First-principles data

MgHg3S2Se2 (R3m), +2% biaxial strain in the (0001) plane | MS-B86bl | reflectance at 589 nm: 26.00 % | refractive index at 589 nm: 2.872 | extinction coefficient at 589 nm: 0.730 | refractive index at 193 nm: 2.233 | extinction coefficient at 193 nm: 1.505